Simulation summary

According to r2SCAN meta-GGA, an H atom (neighbours In at 1.88 Å (which has 4 O); nearest O at 2.59 and 2.74 Å) at interstitial H (charge -1; as H on metal; nearest metals In at 1.9 Å, In at 2.7 Å, In at 2.9 Å, In at 3.1 Å and In at 3.2 Å) in glassy In2O3 (remark: such values missed their lab check, which had only other elements; a learned potential made the glass; usually not the lowest form at this charge) has a nuclear quadrupole coupling constant C_Q of ²H of 0.035 MHz and an asymmetry parameter of the nuclear quadrupole interaction of 0.21.
According to LAK ΔSCF on r2SCAN geometries, an In atom (with a share of the trapped electrons; neighbours O at 2.12, 2.25, 2.27 and 2.29 Å; nearest metal Ga at 2.75 Å; 1.97 Å from the defect) at an O vacancy holding one H (charge -1; as H on metal; the missing O was bonded to 2 In and 1 Ga; nearest metals Ga at 1.5 Å, In at 2.0 Å, In at 2.6 Å, In at 3.2 Å and Ga at 3.2 Å) in amorphous indium gallium oxide with an atomic In:Ga ratio of 2:1 (remark: not checked against measurements; a learned potential made the glass; it may ionize in a larger cell; metals trap two of the electrons, and in HSE06 such forms are almost never as stable as charge +1; without the cell's charged background, about 0.2 eV higher per unit of positive charge) has an In 3d core-level binding energy shift relative to the In average in the defect-free film of -0.47 eV.